Computed values

With r2SCAN, we obtain for VW2Al in P42/mmc a mean Bader basin volume (V) of 11.7 Å³, a mean Bader basin volume (W) of 20.0 Å³ and a mean Bader basin volume (Al) of 7.7 Å³.

With r2SCAN, we obtain for NiPd3Zn in C2/m an electrons per atom (filled shells, Ni 3d) of 8.7, a band centre from the Fermi level (filled shells, Ni 3d) of -2.17 eV, an electrons per atom (filled shells, Pd 4d) of 9.4, a band centre from the Fermi level (filled shells, Pd 4d) of -2.82 eV, an electrons per atom (filled shells, Zn 3d) of 10 and a band centre from the Fermi level (filled shells, Zn 3d) of -7.18 eV.

Calculations on TlNpTaO6 in Imma with r2SCAN+U yield an electrons per atom (filled shells, Np 5f) of 3.5, a band centre from the valence band top (filled shells, Np 5f) of -1.51 eV, an electrons per atom (filled shells, Ta 5d) of 2.2, a band centre from the valence band top (filled shells, Ta 5d) of -3.72 eV, an electrons per atom (filled shells, O 2p) of 4.7 and a band centre from the valence band top (filled shells, O 2p) of -2.21 eV.

With r2SCAN+rVV10, we obtain for LaGaBi2 in P4/mmm a states at the Fermi level per eV per atom of its element (La 5d) of 0.50, a states at the Fermi level per eV per atom of its element (La 4f) of 0.19, a states at the Fermi level per eV per atom of its element (Ga 4s) of 0.10, a states at the Fermi level per eV per atom of its element (Ga 4p) of 0.43, a states at the Fermi level per eV per atom of its element (Bi 6s) of 0.047 and a states at the Fermi level per eV per atom of its element (Bi 6p) of 0.43.